Simulation summary

At the DFT-PBEsol level, MoN (space group P6_3/mmc, No. 194) (+2% biaxial strain parallel to (0001)) shows an out-of-plane strain ε⊥ for the (0001) orientation of -1.057 %.
According to DFT (r2SCAN), Au2CuSn3 (space group P6_3/mmc, No. 194) (-2.25% biaxial strain parallel to (0001)) has an out-of-plane strain ε⊥ for the (0001) orientation of 1.813 %.
According to DFT (LDA), LaNdO3 (space group P3m1) (+0.8% biaxial strain in the (0001) plane) has an out-of-plane strain ε⊥ for the (0001) orientation of -1.026 %.
According to DFT-PBEsol, InFe3O6 (space group R3) (-1% biaxial strain in the (0001) plane) has an out-of-plane strain ε⊥ for the (0001) orientation of 1.027 %.
According to DFT-PBEsol, Rh3Pb2S2 (space group R-3m) (-1% biaxial strain in the (0001) plane) has an out-of-plane strain ε⊥ for the (0001) orientation of 0.794 %.
According to rev-vdW-DF2, PbBrI (space group P3m1, No. 156) (+0.8% biaxial strain parallel to (0001)) has an out-of-plane strain ε⊥ for the (0001) orientation of -0.925 %.
At the PBE+D3(BJ) level, ordered PtS0.2SeTe0.8 (space group P3m1, No. 156) (-2% biaxial strain parallel to (0001)) shows an out-of-plane strain ε⊥ for the (0001) orientation of 3.027 %.
According to PBE+D3(BJ), ordered W0.25Mo0.75S2 (space group P-6m2, No. 187) (-2% biaxial strain parallel to (0001)) has an out-of-plane strain ε⊥ for the (0001) orientation of 0.684 %.
According to DFT-PBEsol, Nb2CN (space group R-3m, No. 166) (-0.75% biaxial strain parallel to (0001)) has an out-of-plane strain ε⊥ for the (0001) orientation of 0.688 %.
According to DFT-PBEsol, PtAu (space group P-6m2, No. 187) (+1.5% biaxial strain parallel to (0001)) has an out-of-plane strain ε⊥ for the (0001) orientation of -1.497 %.
According to DFT-PBE, V2STe2 (space group P3m1, No. 156) (-1.2% biaxial strain parallel to (0001)) has an out-of-plane strain ε⊥ for the (0001) orientation of 0.283 %.
At the DFT-PBE level, w-BN (+0.75% biaxial strain parallel to (0001)) shows an out-of-plane strain ε⊥ for the (0001) orientation of -0.080 %.